- wurtzite ZnO with 8.33% Cd on the cation sublattice, (0001) film, ε<sub>xx</sub> = ε<sub>yy</sub> = +2%, single SQS cell (Zn<sub>44</sub>Cd<sub>4</sub>O<sub>48</sub>): r²SCAN (remark: not checked against measurements) longitudinal sound speed along c at open circuit 5.86 km/s